{"formula": "zinc-blende beryllium telluride (110)/orthorhombic barium magnesium fluoride (010) interface", "xc": "r²SCAN+rVV10", "work per unit area to separate the interface into two free surfaces [J/m2]": 0.79, "shortest distance across the interface [angstrom]": 1.62, "interfacial dipole shift [eV]": 1.87}
{"formula": "HfNi2Ga deposited on silicon(111)", "xc": "DFT (r2SCAN)", "interfacial energy [J/m2]": -0.11}
{"formula": "interface between aluminum phosphate and 4H-SiC", "xc": "r²SCAN with hybrid band edges", "remark": "a learned potential made the glass; this method failed a lab check: barrier for electrons", "conduction band offset (CBO, the insulator relative to the semiconductor) [eV]": 3.425}
{"formula": "Pm-3m VIr3(111) on Cmc21 Al4CO4(110)", "xc": "r²SCAN+rVV10", "shortest distance across the interface [angstrom]": 1.81, "interfacial dipole shift [eV]": 0.28}
{"formula": "hexagonal molybdenum ditelluride (0001)/cubic lead selenide (100) interface", "xc": "r²SCAN+rVV10 with HSE06 band edges", "hole barrier from the film into the substrate [eV]": -0.63}
{"formula": "cubic ZrRh3(110)/γ′-Cu3Al(001) interface", "xc": "r²SCAN+rVV10", "work per unit area to separate the interface into two free surfaces [J/m2]": 3.82, "shortest distance across the interface [angstrom]": 2.32, "ΔΦ (film relative to the substrate) [eV]": -0.01}
{"formula": "iridium(001)/magnesium carbonate (10−14) stack", "xc": "r²SCAN+rVV10", "remark": "this method failed a lab check: a work of adhesion's change between two substrates", "reversible work per unit area to separate the interface into two free surfaces [J/m2]": 0.80, "work of adhesion (limited to the metal's work of cohesion) [J/m2]": 0.80, "contact angle θ [°]": 141}
{"formula": "Ir3Tc on amorphous SiO2", "xc": "DFT (r2SCAN)", "remark": "a learned potential made the glass", "EWF [eV]": 4.730, "vacuum work function of the separated metal slab [eV]": 4.946, "ideal work of separation with unrelaxed surfaces [J/m2]": 0.736}
{"formula": "Ta3Sb deposited on SiGe(100)", "xc": "DFT (r2SCAN)", "interfacial energy [J/m2]": 0.70}
{"formula": "Be on 3C-SiC(110)", "xc": "DFT (r2SCAN)", "interfacial energy [J/m2]": 2.60}
{"formula": "junction between InAlN (6.25% In) and In0.0625Al0.8125Ga0.125N on a (10−10) AlN substrate", "xc": "HSE06 + SOC", "remark": "this method failed a lab check: barrier for holes", "hole barrier from the first layer into the second layer [eV]": -0.106}
{"formula": "P3221 SiO2(10-10) on Fm-3m Ir(111)", "xc": "r²SCAN+rVV10", "remark": "this method missed its lab check", "film material's bulk k-value (static, out-of-plane)": 4.51, "bulk-crystal electronic permittivity of the film material in the film's out-of-plane direction": 2.43}
{"formula": "junction between InAlAs (81.25% In) and Cd0.6875Mg0.3125S0.625Te0.375 on a (110) CdSe0.9375Te0.0625 substrate", "xc": "HSE06 + SOC", "hole barrier from the first layer into the second layer [eV]": 0.669, "calculated band gap of the first layer [eV]": 0.396, "calculated band gap of the second layer [eV]": 1.605}
{"formula": "cubic argon(111)/ε-GaSe(0001) interface", "xc": "r²SCAN+rVV10", "work per unit area to separate the interface into two free surfaces [J/m2]": 0.15, "shortest distance across the interface [angstrom]": 4.04, "interfacial dipole shift [eV]": -0.10}
{"formula": "I41md NbP(103) on R-3m Bi3Se4(0001)", "xc": "r²SCAN+rVV10", "work per unit area to separate the interface into two free surfaces [J/m2]": 0.96, "shortest distance across the interface [angstrom]": 2.65, "ΔΦ (film relative to the substrate) [eV]": 0.06}
{"formula": "tetragonal scandium vanadate (101)/tetragonal Ga2AsP(001) [zincblende (100)] interface", "xc": "r²SCAN+rVV10 with HSE06 band edges", "hole barrier from the film into the substrate [eV]": -3.52, "electron barrier from the substrate into the film [eV]": -1.14}
{"formula": "V3B2 on BAs(001)", "xc": "r²SCAN with HSE06 band edges", "remark": "this method failed its lab check", "electron barrier height [eV]": 1.22, "hole barrier height [eV]": 0.54}
{"formula": "hexagonal tungsten disulfide (0001)/cubic ceria(111) interface", "xc": "r²SCAN+rVV10 with HSE06 band edges", "hole barrier from the film into the substrate [eV]": 1.50, "electron barrier from the substrate into the film [eV]": -0.47}
{"formula": "molybdenum(110)/aluminum nitride (10−10) stack", "xc": "r²SCAN+rVV10", "interfacial separation [angstrom]": 2.11}
{"formula": "hexagonal beryllium oxide (10-10)/fcc palladium(100) interface", "xc": "r²SCAN+rVV10", "remark": "this method missed its lab check", "electronic contribution to the film's out-of-plane dielectric constant": 2.95}
{"formula": "cubic lanthanum monotelluride (100)/cubic lanthanum monosulfide (100) interface", "xc": "r²SCAN+rVV10", "work per unit area to separate the interface into two free surfaces [J/m2]": 0.76, "shortest distance across the interface [angstrom]": 3.20, "ΔΦ (film relative to the substrate) [eV]": 0.77}
{"formula": "I4/mmm MoSi2(001) on P-3m1 HfSe2(0001)", "xc": "r²SCAN+rVV10", "shortest distance across the interface [angstrom]": 2.56, "interfacial dipole shift [eV]": -0.44}
{"formula": "PbSnO3/LaScO3 on PbSnO3(001)", "xc": "a dielectric-dependent hybrid + SOC", "remark": "this method failed a lab check: barrier for electrons", "electron barrier from the first layer into the second layer [eV]": 2.476}
{"formula": "cubic indium antimonide (110)/tetragonal HgCdTe2(112) [zincblende (110)] interface, fit 3", "xc": "r²SCAN+rVV10 with HSE06 band edges", "remark": "not checked against measurements", "hole barrier from the film into the substrate [eV]": 0.36, "electron barrier from the substrate into the film [eV]": 0.02}
{"formula": "a-SiO2/largely crystalline HfO2 with a dipole layer of mixed oxide, 75% Ti plus 25% Mo", "xc": "r²SCAN with HSE06's opening", "remark": "a learned potential made the glass", "calculated electronic band gap of the slab model [eV]": 3.521}
{"formula": "trimolybdenum silicide deposited on beryllium telluride (001)", "xc": "DFT (r2SCAN)", "interfacial energy [J/m2]": 1.69}
{"formula": "tin triphosphide deposited on silicon(110)", "xc": "r²SCAN with HSE06 band edges", "remark": "this method failed its lab check", "electron barrier height [eV]": 0.23, "hole barrier height [eV]": 0.88}
{"formula": "LaSi on ZnTe(001)", "xc": "r²SCAN with HSE06 band edges", "remark": "this method failed a lab check: a barrier's change between two contacts on one III–V crystal; this method failed a lab check: a barrier's change between two nitrides or other such compounds on Si or Ge", "electron barrier height [eV]": 0.92, "hole barrier height [eV]": 1.04}
{"formula": "orthorhombic SRO(010)/tetragonal barium titanate (100) interface", "xc": "r²SCAN+rVV10", "shortest distance across the interface [angstrom]": 1.91, "interfacial dipole shift [eV]": -2.89}
{"formula": "H as an interstitial at the interface of C49-TiSi2(010) on Si0.5Ge0.5(001)", "case": "1.62×10¹⁴ per cm²", "xc": "DFT (r2SCAN)", "remark": "an idealized interface; this method failed its lab check", "n-type Schottky barrier height [eV]": 0.40, "Schottky barrier height to p-type material, φBp [eV]": 0.19}
{"formula": "Cd0.25Mg0.75Se/MgS0.25Se0.75 on InP(001)", "xc": "HSE06 + SOC", "electron barrier from the first layer into the second layer [eV]": 0.411, "hole barrier from the first layer into the second layer [eV]": 0.358, "calculated band gap of the first layer [eV]": 2.855, "calculated band gap of the second layer [eV]": 3.623}
{"formula": "junction between In0.125Al0.375Ga0.5N and AlGaN (25% Al) on a (0001) GaN substrate", "xc": "HSE06 + SOC", "electron barrier from the first layer into the second layer [eV]": 0.235, "calculated band gap of the first layer [eV]": 3.254, "calculated band gap of the second layer [eV]": 3.683}